Calculated properties

monoclinic Y₆C₂S (space group #12) / r²SCAN / σ_abs/V for a small spherical nanoparticle in water at λ = 400–700 nm: 22 μm²/μm³ / σ_abs/V for a small spherical nanoparticle in water at λ = 700–1350 nm: 10 μm²/μm³
monoclinic Pd₆MgAs₂ (space group #12) / r²SCAN / σ_abs/V for a small spherical nanoparticle in water at λ = 400–700 nm: 21 μm²/μm³ / σ_abs/V for a small spherical nanoparticle in water at λ = 700–1350 nm: 5.5 μm²/μm³
tetragonal Zn₃NiLa₂Ge₄ (space group #115) / r²SCAN / σ_abs/V for a small spherical nanoparticle in water at λ = 400–700 nm: 16 μm²/μm³ / σ_abs/V for a small spherical nanoparticle in water at λ = 700–1350 nm: 4.2 μm²/μm³
tetragonal Sn₃AgPt₄Ba₂ (space group #115) / r²SCAN / σ_abs/V for a small spherical nanoparticle in water at λ = 400–700 nm: 26 μm²/μm³ / σ_abs/V for a small spherical nanoparticle in water at λ = 700–1350 nm: 7.3 μm²/μm³
monoclinic Ga₅Ag₆ (space group #12) / r²SCAN / σ_abs/V for a small spherical nanoparticle in water at λ = 400–700 nm: 8.8 μm²/μm³ / σ_abs/V for a small spherical nanoparticle in water at λ = 700–1350 nm: 2.0 μm²/μm³
tetragonal AuPt₂Ni (space group #99) / r²SCAN / σ_abs/V for a small spherical nanoparticle in water at λ = 400–700 nm: 16 μm²/μm³ / σ_abs/V for a small spherical nanoparticle in water at λ = 700–1350 nm: 2.9 μm²/μm³
V6WMo2 (space group Fmmm) / r²SCAN / σ_abs/V for a small spherical nanoparticle in water at λ = 400–700 nm: 11 μm²/μm³ / σ_abs/V for a small spherical nanoparticle in water at λ = 700–1350 nm: 4.5 μm²/μm³
ZrSiSb (space group P4/nmm) / r²SCAN / σ_abs/V for a small spherical nanoparticle in water at λ = 400–700 nm: 8.7 μm²/μm³ / σ_abs/V for a small spherical nanoparticle in water at λ = 700–1350 nm: 5.8 μm²/μm³